DFT-r2SCAN gives monoclinic V2CaO6 (C2/m, #12) an average volume per atom of 14.2 Å3/atom.